First-principles data

[r2SCAN+rVV10 with HSE06 band edges] ScPdSb(110) (F-43m)/BaZnOS(110) (Cmcm) heterointerface: valence offset (film less substrate) = 1.56 eV, conduction offset (film less substrate) = -1.42 eV
[r2SCAN+rVV10 with HSE06 band edges] Sr2NBr(10-14) (R-3m)/CdP2(100) (Pna2_1) heterointerface: valence offset (film less substrate) = -0.411 eV, conduction offset (film less substrate) = 0.350 eV
[r2SCAN+rVV10 with HSE06 band edges] Cs2SnCl6(111) (Fm-3m)/GeTe(111) (Fm-3m) heterointerface: valence offset (film less substrate) = -3.57 eV, conduction offset (film less substrate) = 0.0678 eV
[r2SCAN+rVV10 with HSE06 band edges] TlBiS2(01-12) (R-3m)/MgGeP2(110) (I-42d) heterointerface: valence offset (film less substrate) = 0.319 eV, conduction offset (film less substrate) = -1.37 eV
[r2SCAN+rVV10 with HSE06 band edges] KBr(110) (Fm-3m)/SrTiO3(110) (Pm-3m) heterointerface: valence offset (film less substrate) = 0.168 eV, conduction offset (film less substrate) = 2.35 eV
[r2SCAN+rVV10 with HSE06 band edges] CuBSe2(101) (I-42d)/CeO2(110) (Fm-3m) heterointerface: valence offset (film less substrate) = 2.14 eV, conduction offset (film less substrate) = 1.01 eV
[r2SCAN+rVV10 with HSE06 band edges] P4/nmm Bi2OS2(001) on P-3m1 HfSe2(0001): valence offset (film less substrate) = 0.297 eV, conduction offset (film less substrate) = 0.238 eV
[r2SCAN+rVV10 with HSE06 band edges] KMgF3(110) (Pm-3m)/YInO3(11-20) (P6_3cm) heterointerface: valence offset (film less substrate) = -3.61 eV, conduction offset (film less substrate) = 2.61 eV
[r2SCAN+rVV10 with HSE06 band edges] SrTiN2(001) (P4/nmm)/TiO2(112) (I4_1/amd) heterointerface: valence offset (film less substrate) = 3.25 eV, conduction offset (film less substrate) = 1.57 eV
[r2SCAN+rVV10 with HSE06 band edges] Al2O3(01-12) (R-3c)/NiSi3P4(102) (I-42m) heterointerface: valence offset (film less substrate) = -4.68 eV, conduction offset (film less substrate) = 2.60 eV
[r2SCAN+rVV10 with HSE06 band edges] Sb2Te3(0001) (R-3m)/RbErO2(10-14) (R-3m) heterointerface (remark: 4f levels left out): valence offset (film less substrate) = 0.777 eV, conduction offset (film less substrate) = -4.10 eV
[r2SCAN+rVV10 with HSE06 band edges] BiFeO3(11-20) (R3c)/Ge(110) (Fd-3m) heterointerface: valence offset (film less substrate) = -2.51 eV, conduction offset (film less substrate) = 0.201 eV